Simulation summary

Task: estimate the r²SCAN result for orthorhombic ordered InSb$_{0.2}$As$_{0.8}$ in Imm2, no. 44.
Answer: formation energy -0.35 eV/atom

Q: What does r²SCAN+rVV10 give for rhombohedral actinium tin sulfide (Ac$_3$SnS$_3$) in R32, no. 155?
A: The formation energy is -2.02 eV/atom.

Task: estimate the r²SCAN+U result for orthorhombic beryllium iron fluoride (BeFeF$_5$) in Cmc2$_1$, no. 36.
Answer: formation energy -2.99 eV/atom

Q: What does r²SCAN give for hexagonal RbHg$_2$ intermetallic in P6/mmm, no. 191?
A: The formation energy is -0.27 eV/atom.

Q: What does r²SCAN+U give for orthorhombic manganese iron oxide (MnFe$_2$O$_4$) in Ima2, no. 46?
A: The formation energy is -1.80 eV/atom.
In experiments on MnFe2O4 (spinel, Fd-3m), the formation enthalpy is -293.5 kcal/mol (298 K, galvanic cell EMF).

Q: What does r²SCAN give for rhombohedral yttrium copper zinc phosphide (Y$_3$Cu$_2$Zn$_2$P$_5$) in R$\bar{3}$m, no. 166?
A: The formation energy is -1.06 eV/atom.

Task: estimate the GGA-PBE result for PaURu2 in F-43m.
Answer: formation energy -0.22 eV/atom

Task: estimate the DFT-LDA result for orthorhombic lanthanum gallium germanide (La$_2$GaGe$_2$) in Cmcm, no. 63.
Answer: formation energy -0.81 eV/atom

Q: What does r²SCAN give for orthorhombic LaScPt$_2$ intermetallic in Cmcm, no. 63?
A: The formation energy is -1.26 eV/atom.

Task: estimate the r²SCAN result for Sc5Sn3 in P63/mcm.
Answer: formation energy -0.75 eV/atom

Q: What does r²SCAN+rVV10 give for tetragonal potassium cobalt selenide (KCoSe$_2$) in I$\bar{4}$2d, no. 122?
A: The formation energy is -0.68 eV/atom.

Q: What does r²SCAN+rVV10 give for RbCo2GeO6 in P312?
A: The formation energy is -1.61 eV/atom.

Task: estimate the HSE result for trigonal barium gold hydride (Ba$_2$AuH$_3$) in P$\bar{3}$m1, no. 164.
Answer: formation energy -0.54 eV/atom

Q: What does r²SCAN give for Co3O2(BO3) in P2/m?
A: The formation energy is -1.60 eV/atom.

Q: What does r²SCAN give for tetragonal Rh$_2$PtAl$_2$ intermetallic in P4/mmm, no. 123?
A: The formation energy is -0.91 eV/atom.

Q: What does r²SCAN+D4 give for WTe2Cl4 in Cm?
A: The formation energy is -0.70 eV/atom.